Calculated properties

| crystal | symmetry | case | method | remark | bulk modulus [GPa] | measured |
|---|---|---|---|---|---|---|
| Ni6PtCo | #123 | - | SevenNet-l3i5 (machine-learned potential) | - | 233 | - |
| IrO2 (iridium dioxide) | #205 | - | DFT-PBEsol | - | 328 | - |
| Al7Ag | #166 | - | PET-OMat-S (machine-learned potential) | - | 75 | - |
| Ti2MoHf3N6 | #12 | - | PET-OMAD-S (machine-learned potential) | - | 272 | - |
| In6GaSb2As5 | R3m | - | PET-MAD-S 1.6 (machine-learned potential) | - | 52 | - |
| WZ aluminum arsenide | - | lattice fixed to that of GaAs | GFN1-xTB (tight binding) | - | 33 | unstrained AlAs (zincblende, F-43m): bulk modulus = 77 GPa |
| GeSi11 | #25 | - | optB88-vdW | - | 86 | - |
| Sn3HfS7Se | #156 | - | PET-MAD-S 1.6+D3(BJ) (machine-learned potential) | - | 37 | - |
| Bi2RuAlO6 | R-3 | - | MACE-MPA-0 (machine-learned potential) | - | 113 | - |
| AlGa2As3 | P3m1 | - | DFT (r2SCAN) | - | 74 | - |
| Fe2Co5Cu3 | P3m1 | - | EAM (force field) | - | 153 | - |
| NbTaB2 | P4/mmm | on the lattice of NbTaC2 | DFT-PBE | - | 338 | - |
| Ga3As2Sb | #156 | - | PET-OMAD-S (machine-learned potential) | - | 56 | - |
| CaCd2Sb2 | P-3m1 | - | DFT-PBEsol | - | 46 | - |
| CoIrRhTa | #47 | - | PET-OMat-S (machine-learned potential) | - | 267 | - |
| beta-NiAl | - | lattice fixed to that of AlCu | DFT-PBEsol | - | 114 | unstrained NiAl (Pm-3m): bulk modulus = 166 GPa |
| Rh | Fm-3m | - | rSCAN | - | 283 | bulk modulus = 270.4 GPa (300 K) |
| Si3Sb4 | #220 | - | PET-OMat-S (machine-learned potential) | - | 38 | - |
| AuInSn2 | P-3m1 | - | PET-OMat-S (machine-learned potential) | - | 29 | - |
| Ga2InSc3N6 | #15 | - | PET-OMAD-S (machine-learned potential) | - | 205 | - |
| GdScF6 | P-3m1 | - | SevenNet-l3i5+D3(BJ) (machine-learned potential) | - | 94 | - |
| AuCu3-type Pd3Sc | - | - | DFT (LDA) | - | 189 | - |
| ordered Si0.5Ge0.5 | #44 | - | DFT (LDA) | - | 85 | - |
| GaIn3Te3Se | #71 | - | PET-OMAD-S (machine-learned potential) | - | 49 | - |
| Mo3TaS8 | #44 | - | GFN1-xTB (tight binding) | doubtful: it relaxed to a cell whose proportions differ from the given one's by over 8% | 56 | - |
| AlGaIn2O6 | #187 | - | DFT-PBEsol | - | 192 | - |
| TiSiC2 | #156 | - | PET-OMat-S (machine-learned potential) | - | 175 | - |
| AlGaSc2N4 | #160 | - | DFT-PBE | - | 209 | - |
| ordered CoHg0.5Cd0.5 | #225 | - | MACE-MPA-0 (machine-learned potential) | not the ground state | 110 | - |
| K2P4S7 | C2/c | - | PET-OMAD-S (machine-learned potential) | - | 13 | - |
| HgMg2O3 | #71 | - | SevenNet-l3i5 (machine-learned potential) | - | 144 | - |
| Mg4GeHfO8 | #156 | - | MACE-MPA-0 (machine-learned potential) | - | 100 | - |